compound	case	method	remark	result
hexagonal GaN	Cd–Cd complex (Cd_Ga–Cd_Ga), in its lowest form at each charge	DFT (r2SCAN)	not checked against measurements	algebraically smallest eigenvalue of Pij, the elastic dipole tensor, in the 0 charge state (positive if the crystal expands) 17.5 eV; middle principal value of the elastic dipole tensor Pij at q = 0 (positive = expands the crystal) 18.2 eV; elastic dipole tensor, max. principal value (q = 0, > 0 for expansion) 24.0 eV
monoclinic ZrO2	300 K, relaxation-time approximation	HSE06 (partly with r2SCAN force constants) + Boltzmann transport (3- and 4-phonon and isotope scattering)	the host's anharmonic force constants fit less well than usual	MFP below which phonons contribute 10% of the lattice thermal conductivity 2.4 nm; MFP below which phonons contribute 50% of the lattice thermal conductivity 27 nm; MFP below which phonons contribute 90% of the lattice thermal conductivity 230 nm
α-cristobalite SiO2(101) with 4.9 single silanols per nm²	reaction O-SiH3* + Me2NNH2 → O-SiH2(NHNMe2)* + H2 (co-reactant's ligand exchange; following O-H* + SiH3(NiPr2) → O-SiH3* + HNiPr2; the grafted Si is bonded to one O of the surface), 1.63 nm² cell	rev-vdW-DF2//r2SCAN+rVV10	r2SCAN+rVV10 missed its lab check on barriers	activation energy from the adsorbed state 1.41 eV; relative energy of the TS (separated reactants = 0) 0.50 eV; reverse activation barrier Ea,r with respect to the adsorbed products 1.43 eV
ScF3(100) at its fivefold site	reaction Sc(OiPr)2* + F* + iPrOH(g) → Sc(OiPr)3* + HF(g) at a top Sc atom (originally bonded to 5 F), 1.62 nm² cell	RPBE//r2SCAN+rVV10	not checked against measurements; a state may be metastable; includes a rearrangement of the surface	reaction energy of ligand uptake 1.67 eV